Simulation summary

Within revPBE, a (10-10) film of AuCuSn2 (about 7 Å thick, with In for the outermost Sn) is found to have a work function Φ of 3.73 eV.
a monoclinic CoNiGeSi(100) slab (space group P2<sub>1</sub>) (film 4.6 angstroms in thickness) was studied in GGA-PBE, where its work function Φ equals 4.59 eV.
a L12 TiZn<sub>3</sub>(111) slab (space group Pm-3m) (film 4.5 angstroms in thickness) was studied in optB86b-vdW, where its work function Φ equals 4.54 eV.
Within GGA-PBEsol, a (101)-oriented surface of tetragonal ditantalum silicide (Ta<sub>2</sub>Si) (space group I4/mcm) (film 5.8 angstroms in thickness) is found to have a work function Φ of 4.00 eV.